Calculated properties

RPBE at r2SCAN's lattice run on alpha-quartz SiO2 (space group P3221), F on O's site next to interstitial H, charge 0, C1 symmetry finished: H–Si bond length at the defect = 1.444 Å, F–Si bond length at the defect = 1.599 Å
HSE06 on r2SCAN geometries run on a-InGaZnO₄ (low density, 5.53 g/cc), Ga atom (bonded to 5 O; to 4 O without the defect; 2.77 Å from the defect) at an O vacancy (charge +2; the missing O was bonded to 2 Ga and 3 Zn; nearest metals Zn at 2.1 Å, Ga at 2.2 Å, Zn at 2.4 Å, Zn at 2.4 Å and Ga at 2.8 Å) (remark: such values missed their lab check; a learned potential made the glass; includes a lasting rearrangement of the glass) finished: C_Q(⁷¹Ga) = -17.5 MHz